Calculated properties

Y2Cu9O12 (yttrium copper oxide) (space group P42/mmc)
functional: r²SCAN+U
ρ: 6.13 g cm⁻³

Cr2Cu2MnSr3W (space group P-3m1)
functional: r²SCAN
ρ: 5.10 g cm⁻³
decomposition energy (negative if stable): 60 meV atom⁻¹
DOS at EF: 0.48 per eV per atom

Au2TiSi (gold titanium silicide) (space group Cmcm)
functional: r²SCAN
ρ: 11.97 g cm⁻³
decomposition energy (negative if stable): 47 meV atom⁻¹
atomization energy per atom: 4.40 eV atom⁻¹
DOS at EF: 0.43 per eV per atom

AlCd4PTe4 (space group Cm)
functional: r²SCAN+rVV10
ρ: 5.45 g cm⁻³
decomposition energy (negative if stable): 83 meV atom⁻¹
atomization energy per atom: 2.74 eV atom⁻¹

FeSiO4 (space group C2/c)
functional: r²SCAN+U
ρ: 3.89 g cm⁻³
decomposition energy (negative if stable): 246 meV atom⁻¹

YScZrO5 (yttrium scandium zirconium oxide) (space group P-1)
functional: r²SCAN
ρ: 4.97 g cm⁻³
atomization energy per atom: 7.28 eV atom⁻¹

TiWN2 (titanium tungsten nitride) (space group Imm2)
functional: r²SCAN
ρ: 10.98 g cm⁻³
atomization energy per atom: 6.71 eV atom⁻¹

Ru2VO7 (ruthenium vanadium oxide) (space group P2/c)
functional: r²SCAN+rVV10
ρ: 5.89 g cm⁻³
decomposition energy (negative if stable): 11 meV atom⁻¹

As3GeY2 (space group P-3m1)
functional: r²SCAN
ρ: 5.61 g cm⁻³
decomposition energy (negative if stable): 265 meV atom⁻¹
atomization energy per atom: 4.42 eV atom⁻¹
DOS at EF: 0.61 per eV per atom

Hf5Ti2B2 (hafnium titanium boride) (space group P-6m2)
functional: r²SCAN
ρ: 10.87 g cm⁻³
decomposition energy (negative if stable): 68 meV atom⁻¹
atomization energy per atom: 6.28 eV atom⁻¹
DOS at EF: 0.56 per eV per atom

Ag2HfO5Si (space group Fmmm)
functional: r²SCAN
ρ: 7.31 g cm⁻³
decomposition energy (negative if stable): 82 meV atom⁻¹
atomization energy per atom: 5.71 eV atom⁻¹

CuSc2Te2F4 (space group I41/amd)
functional: r²SCAN+rVV10
ρ: 4.81 g cm⁻³
atomization energy per atom: 5.12 eV atom⁻¹
DOS at EF: 0.171 per eV per atom

La2MgSnTe6 (lanthanum magnesium tin telluride) (space group Pm)
functional: r²SCAN+rVV10
ρ: 6.09 g cm⁻³
decomposition energy (negative if stable): 20 meV atom⁻¹
atomization energy per atom: 4.10 eV atom⁻¹
DOS at EF: 0.11 per eV per atom

hexagonal close-packed Ti
functional: r²SCAN
ρ: 4.59 g cm⁻³
atomization energy per atom: 4.67 eV atom⁻¹
DOS at EF: 0.811 per eV per atom
experiment: density = 4.5 g/cm³ (α, hexagonal), cohesive energy = 473 kJ/mol (heat of atomization)

SrHf2CoP4 (strontium hafnium cobalt phosphide) (space group P3m1)
functional: r²SCAN
ρ: 6.74 g cm⁻³
decomposition energy (negative if stable): 133 meV atom⁻¹
atomization energy per atom: 5.16 eV atom⁻¹
DOS at EF: 0.37 per eV per atom

Nb2Rh2B3 (niobium rhodium boride) (space group C2/c)
functional: r²SCAN
ρ: 8.95 g cm⁻³
decomposition energy (negative if stable): 116 meV atom⁻¹
atomization energy per atom: 6.62 eV atom⁻¹
DOS at EF: 0.50 per eV per atom

CaAgCoF6 (space group P21/c)
functional: r²SCAN+U
ρ: 4.36 g cm⁻³
decomposition energy (negative if stable): 23 meV atom⁻¹

CuTaF8 (copper tantalum fluoride) (space group C2/m)
functional: r²SCAN+rVV10
ρ: 5.43 g cm⁻³
decomposition energy (negative if stable): 129 meV atom⁻¹
atomization energy per atom: 4.60 eV atom⁻¹

Co3WN5 (space group P63mc)
functional: r²SCAN
ρ: 8.72 g cm⁻³
decomposition energy (negative if stable): 95 meV atom⁻¹
atomization energy per atom: 5.19 eV atom⁻¹
DOS at EF: 0.37 per eV per atom

Hg2I2Se2Zn (space group C2)
functional: r²SCAN
ρ: 6.27 g cm⁻³
decomposition energy (negative if stable): 40 meV atom⁻¹
atomization energy per atom: 1.88 eV atom⁻¹

NiCrO2 (nickel chromium oxide) (space group P21/m)
functional: r²SCAN+U
ρ: 5.39 g cm⁻³
decomposition energy (negative if stable): 204 meV atom⁻¹

La4Cu4O9 (lanthanum copper oxide) (space group Pmm2)
functional: r²SCAN+U
ρ: 5.45 g cm⁻³

BiO6SiV (space group P21/c)
functional: r²SCAN+rVV10
ρ: 4.85 g cm⁻³
decomposition energy (negative if stable): 114 meV atom⁻¹
atomization energy per atom: 5.62 eV atom⁻¹

SrCu2PdO4 (strontium copper palladium oxide) (space group Ama2)
functional: r²SCAN+U
ρ: 6.80 g cm⁻³
decomposition energy (negative if stable): 31 meV atom⁻¹